Calculated properties

formula, space group, functional, result
hexagonal Ti2NiAl3, P6_3/mmc, PBEsol+DMFT, long-time d-shell moment in the paramagnet (maximum over sites) 0.418 μ_B; maximum equal-time d-shell moment 1.681 μ_B; quasi-particle mass in units of the bare band mass 1.334
tetragonal TaMnIr2, P4/mmm, PBEsol+DMFT, long-time d-shell moment in the paramagnet (maximum over sites) 1.982 μ_B; maximum equal-time d-shell moment 2.661 μ_B